DFT results

compound & space group & system & functional & magnetic moment [μB/atom] \\
\hline
MgMn$_{6}$Sn$_{6}$ & P6/mmm & +2% biaxial strain in the (0001) plane & r2SCAN meta-GGA & 1.32 \\